Computed values

| Crystal | Space group | System | experiment | Functional | Remark | Surface energy per unit area [J m-2] |
|---|---|---|---|---|---|---|
| (11$\bar{2}$0) trigonal PbSbAsO$_6$ surface | P312 | 7.8 Å film | - | PET-MAD-S 1.6 (machine-learned potential) | - | 0.97 |
| (110) monoclinic AlTaO$_4$ surface | C2/m | 10.9 Å film | - | PET-OMAD-S+D3(BJ) (machine-learned potential) | - | 1.30 |
| (11$\bar{2}$0) wurtzite AlN surface | P6$_3$mc | 9.4 Å film | - | PET-OMAD-S (machine-learned potential) | - | 2.36 |
| (100) rutile TiO$_2$ surface | - | 9.2 Å film | TiO2 (rutile, P42/mnm): mean surface energy 2.2 J/m² (surface enthalpy) | SevenNet-0 (machine-learned potential) | - | 0.55 |
| (11$\bar{2}$0) hexagonal SrPtAs surface | P6$_3$/mmc | 6.3 Å film | - | LDA | - | 1.20 |
| (11$\bar{2}$0) trigonal ordered HgS$_{0.5}$Se$_{0.5}$ surface | P3m1 | 10.6 Å film | - | PET-OMAD-S (machine-learned potential) | - | 0.17 |
| (001) cubic ZrGe surface | Fm$\bar{3}$m | 10.8 Å film | - | LDA | doubtful: it includes the strain energy of another functional's geometry | 1.17 |
| rock-salt ZrC | Fm-3m | (001) surface, 9.3 Å film | ZrC (Fm-3m): mean surface energy 0.9 J/m² | PBE | doubtful: it includes the strain energy of another functional's geometry | 1.59 |